DFT results

compound	space group	theory	remark	result
Ta2WS6	C2/m	r²SCAN+rVV10	metallic, and in good metals electrons carry most of the heat	K/G 1.85; speed of longitudinal sound waves 3.39 km s⁻¹; transverse sound velocity 1.90 km s⁻¹; v_m 2.12 km s⁻¹; Θ_D 234 K; theoretical minimum κ_L 0.55 W/m·K
Cs3YAc2O6	C2/m	r²SCAN	-	ΔE_f -2.77 eV atom⁻¹